First-principles data

HSE06 on r2SCAN geometries gives an O atom (bonded to 1 In, 1 Ga and 1 Zn; 3.71 Å from the defect) at interstitial H (charge -1; as a hydroxyl; nearest metals Ga at 2.5 Å, Ga at 2.7 Å, In at 2.7 Å, In at 2.7 Å and Zn at 2.8 Å) in a-InGaZnO (In:Ga:Zn = 1:4:1) (remark: such values missed their lab check; a learned potential made the glass; metals trap two of the electrons, and in HSE06 such forms are almost never as stable as charge +1; includes a lasting rearrangement of the glass) a ¹⁷O quadrupolar coupling constant C_Q of 5.20 MHz.